Calculated properties

Zr(OtBu)4 adsorbed on hydroxylated α-Al2O3(0001), with 15.3 bridging OH per nm², coverage 0.73 per nm², intact by r²SCAN+rVV10 → closest nonbonded H···H contact between adsorbate and surface 2.09 Å, largest change in Zr-O bond length on adsorption 0.015 Å
aqueous cleavage of the Ge-Ge bond of Ge(GeH3)(OH)2-GeH3 (a cluster model of germanium) by water (helped by F⁻), explicit solvation by 3 extra waters, 1 molar etchant, direct channel, not via an adduct by r²SCAN-D4/SMD//B3LYP-D4 (remark: this method missed its lab check) → Gibbs free energy of the reactant complex relative to the separated reactants at 25 °C 7.0 kJ mol⁻¹, free energy of the first transition state (Ge–O bond formation, Ge–Ge bond breaking and hydrogen transfer) with respect to the isolated reactants at 25 °C 108.2 kJ mol⁻¹, Gibbs energy of the first intermediate relative to the separated reactants (with the bond broken and a new group on the center, 25 °C) 96.3 kJ/mol, G_rel of intermediate 2 after bond scission and attachment of a new group to the center (25 °C, reference: separated reactants) 100.8 kJ mol⁻¹, free energy of the third activated complex (H transfer) relative to the sum of the individual reactant free energies at 25 °C 95.2 kJ mol⁻¹, free energy of the product complex with respect to the isolated reactants at 25 °C -1.2 kJ mol⁻¹
C2H5(ads) → C2H4(ads) + H(ads) on the Mo(110) surface by harmonic transition-state theory on rev-vdW-DF2 (remark: this method missed its lab check on barriers) → log10(kf/s⁻¹) at 200 °C 10.9, log10(kf/s⁻¹) at 300 °C 11.3, log10(kf/s⁻¹) at 400 °C 11.5, log10 kb (s⁻¹ per site, unit coverages) at 300 °C 5.6
Ba-doped monoclinic ZrO2 (P21/c) with Ba on 3.12% of cation sites and charge-compensating vacancies on 1.56% of O sites, epitaxially strained to the (001) plane of the polar phase at +2% biaxial strain, in its own lowest-energy orientation, single Zr31BaO63 SQS by HSE06 on r²SCAN+rVV10 geometries (remark: not checked against measurements) → computed band gap (counting any defect levels) 5.25 eV